Simulation summary

With r2SCAN meta-GGA, we obtain for FrCm(SO₄)₂ [No. 147] a n(O 2p) per atom summed over filled states of 4.9 and a normalized first moment of the occupied O 2p projected density of states about the VBM of -3.07 eV. With r2SCAN+rVV10, we obtain for HgIn₂IBr [No. 12] a n(Hg 5d) per atom summed over filled states of 10, a normalized first moment of the occupied Hg 5d projected density of states about the VBM of -7.00 eV, a n(In 5s) per atom summed over filled states of 1.7, a normalized first moment of the occupied In 5s projected density of states about the VBM of -4.18 eV, a n(In 5p) per atom summed over filled states of 1.3 and a n(I 5p) per atom summed over filled states of 5.2. Calculations on V₆MnGe [No. 200] with r2SCAN meta-GGA yield a n(Ge 4p) per atom summed over filled states of 3.2 and an occupied Ge 4p band center relative to the Fermi level of -3.94 eV. With r2SCAN+rVV10, we obtain for Ti₃AsTe₃ [No. 176] a n(Ti 3d) per atom summed over filled states of 2.9, an occupied Ti 3d band center relative to the Fermi level of -2.11 eV, a n(As 4s) per atom summed over filled states of 1.6, an occupied As 4s band center relative to the Fermi level of -11.36 eV, a n(As 4p) per atom summed over filled states of 3.9 and an occupied As 4p band center relative to the Fermi level of -3.46 eV. Calculations on Sm₂Co₁₅Ga₂ [No. 166] with r2SCAN meta-GGA yield a n(Ga 4p) per atom summed over filled states of 2.6 and an occupied Ga 4p band center relative to the Fermi level of -4.41 eV. Calculations on CsAg₂IrCl₈ [No. 2] with r2SCAN+rVV10 yield a n(Cl 3p) per atom summed over filled states of 5.4 and an occupied Cl 3p band center relative to the Fermi level of -2.83 eV. With r2SCAN meta-GGA, we obtain for TiNb₂Sn [No. 40] a n(Sn 5p) per atom summed over filled states of 3.0 and an occupied Sn 5p band center relative to the Fermi level of -3.16 eV. With r2SCAN meta-GGA, we obtain for MgIn6Sn2 [P-3m1] a n(Sn 5p) per atom summed over filled states of 2.7 and an occupied Sn 5p band center relative to the Fermi level of -3.04 eV. Calculations on Ni₂TiS₃ [No. 11] with r2SCAN+rVV10 yield a n(Ni 3d) per atom summed over filled states of 8.7, an occupied Ni 3d band center relative to the Fermi level of -2.12 eV, a n(Ti 3d) per atom summed over filled states of 2.9, an occupied Ti 3d band center relative to the Fermi level of -2.86 eV, a n(S 3p) per atom summed over filled states of 4.6 and an occupied S 3p band center relative to the Fermi level of -4.20 eV. With r2SCAN meta-GGA, we obtain for La₃RhO₆ [No. 148] a n(O 2p) per atom summed over filled states of 4.8 and a normalized first moment of the occupied O 2p projected density of states about the VBM of -3.19 eV. With r2SCAN+U, we obtain for KCdUCl₆ [No. 163] a n(K 3p) per atom summed over filled states of 6.0, a normalized first moment of the occupied K 3p projected density of states about the VBM of -14.06 eV, a n(Cd 4d) per atom summed over filled states of 10, a normalized first moment of the occupied Cd 4d projected density of states about the VBM of -9.21 eV, a n(U 6d) per atom summed over filled states of 1.6 and a n(U 5f) per atom summed over filled states of 3.2. Calculations on Ag2MoO4 [Cm] with r2SCAN meta-GGA yield a n(Ag 4d) per atom summed over filled states of 9.9, a normalized first moment of the occupied Ag 4d projected density of states about the VBM of -1.80 eV, a n(Mo 4d) per atom summed over filled states of 3.4, a normalized first moment of the occupied Mo 4d projected density of states about the VBM of -4.80 eV, a n(O 2p) per atom summed over filled states of 4.8 and a normalized first moment of the occupied O 2p projected density of states about the VBM of -3.19 eV.